Simulation summary

Task: estimate the DFT-r2SCAN result for Pd8TeSe2 [C2/m].
Answer: field gradient Vzz (Te) 14.7 ×10²¹ V/m², field gradient's asymmetry (Te) 0.96, field gradient Vzz (Se) 2.02 ×10²¹ V/m² and field gradient's asymmetry (Se) 0.58

Q: What does DFT-r2SCAN give for Ba₃Sr₄Ca [Immm, orthorhombic]?
A: The field gradient Vzz (Ca) is -0.16 ×10²¹ V/m², the field gradient's asymmetry (Ca) is 0.17, the quadrupole coupling size (Ca) is 0.157 MHz and the highest NQR line (Ca) is 0.033 MHz.

Q: What does DFT-r2SCAN give for BaSrAl₄ [F4̄3m, cubic]?
A: The field gradient Vzz (Ba) is 0.00 ×10²¹ V/m², the field gradient Vzz (Sr) is 0.00 ×10²¹ V/m², the field gradient Vzz (Al) is 0.92 ×10²¹ V/m², the field gradient's asymmetry (Al) is 0.00, the quadrupole coupling size (Al) is 3.25 MHz and the highest NQR line (Al) is 0.974 MHz.

Q: What does DFT-r2SCAN give for CaMgZn₂O₄ [I4̄2m, tetragonal]?
A: The field gradient Vzz (Ca) is 1.92 ×10²¹ V/m², the field gradient's asymmetry (Ca) is 0.00, the quadrupole coupling size (Ca) is 1.89 MHz, the highest NQR line (Ca) is 0.406 MHz, the field gradient Vzz (Mg) is -0.60 ×10²¹ V/m² and the field gradient's asymmetry (Mg) is 0.00.

Q: What does DFT-r2SCAN give for MgMnAu2 [P4/mmm]?
A: The field gradient Vzz (Mg) is 0.25 ×10²¹ V/m², the field gradient's asymmetry (Mg) is 0.00, the quadrupole coupling size (Mg) is 1.19 MHz, the highest NQR line (Mg) is 0.356 MHz, the field gradient Vzz (Mn) is -0.69 ×10²¹ V/m² and the field gradient's asymmetry (Mn) is 0.00.

Q: What does DFT-r2SCAN give for La6In2Ge [P-62m]?
A: The field gradient Vzz (In) is 6.01 ×10²¹ V/m², the field gradient's asymmetry (In) is 0.00, the quadrupole coupling size (In) is 112 MHz, the highest NQR line (In) is 18.7 MHz, the field gradient Vzz (Ge) is -3.32 ×10²¹ V/m² and the field gradient's asymmetry (Ge) is 0.00.

Task: estimate the DFT-r2SCAN result for ScHf2Ag [Pmma].
Answer: field gradient Vzz (Sc) -2.31 ×10²¹ V/m², field gradient's asymmetry (Sc) 0.48, quadrupole coupling size (Sc) 12.3 MHz, highest NQR line (Sc) 2.57 MHz, field gradient Vzz (Ag) -1.06 ×10²¹ V/m² and field gradient's asymmetry (Ag) 0.55

Task: estimate the DFT-r2SCAN result for Mn3Rh4Ga [I4/mmm].
Answer: field gradient Vzz (Rh) -1.29 ×10²¹ V/m², field gradient's asymmetry (Rh) 0.79, field gradient Vzz (Ga) 0.38 ×10²¹ V/m², field gradient's asymmetry (Ga) 0.29, quadrupole coupling size (Ga) 1.56 MHz and highest NQR line (Ga) 0.789 MHz